## WC (space group P-6m2), Au migration by the vacancy mechanism, on W's site, paired with a vacancy of W
PBEsol on r²SCAN geometries results
remark: not checked against measurements; activation energies built on it missed their lab check
migration barrier (within the (001) plane): 4.22 eV
upper bound on the migration barrier (in all three dimensions): 4.77 eV
top of the highest hop in which the guest moves (above the lowest guest-vacancy pair): 3.19 eV

## hydroxylated α-cristobalite SiO₂(101) (single silanols, 4.9 OH/nm²), surface O atom (bonded to H and Si, and to Al of the adsorbate; level with the adsorbate-free surface's top heavy atom) beside the adsorbed product of the step O-AlEt2* → O-Al(CH2CH2)* + C2H6 (earlier: AlEt3 monomer binds at O-H and loses Et as C2H6), adsorbed at an areal density of 0.61/nm²
HSE06 ΔSCF on r²SCAN+rVV10 geometries results
remark: its lab check passed, but had no case like this; the product may have lower forms
core-level O 1s binding energy (from the vacuum level of the adsorbate-free surface, calibrated to one measured line): 540.31 eV
core-level O 1s binding-energy shift (relative to the substrate's own line): 2.36 eV